Calculated properties

According to DFT-r2SCAN, a self-trapped hole in RuMo2Se4 [P-1] (remark: no self-trapped carrier was found) has a polaron self-trapping energy of 0.00 eV.
According to r2SCAN+rVV10, a self-trapped electron polaron in MgCd₂Te₃ [Cc, No. 9] (remark: no self-trapped carrier was found) has a polaron self-trapping energy of 0.00 eV.
At the DFT-r2SCAN level, a self-trapped electron polaron in ZnRh₂O₄ spinel (remark: no self-trapped carrier was found) shows a polaron self-trapping energy of 0.00 eV.
According to DFT-r2SCAN, a self-trapped hole polaron in arsenopyrite-type FeSbS (remark: no self-trapped carrier was found) has a polaron self-trapping energy of 0.00 eV.